DFT results

Q: What does HSE06 give for the indium niobium vanadium oxide In2NbVO8 in No. 3 (remark: doubtful: it includes the strain energy of another functional's geometry)?
A: The energy relative to the composition-weighted average of InNbO4 and InVO4 in their P2/c forms is 6.716 meV/atom.